Calculated properties

compound & symmetry & system & theory & result \\
\hline
RuCo$_{3}$ & P-6m2, hexagonal & - & DFT-r2SCAN & rigidity modulus 112 GPa; Young's modulus 292 GPa \\
ScAlCO & R-3m & (01-12) surface & DFT-r2SCAN & valence band maximum below the vacuum level 3.59 eV \\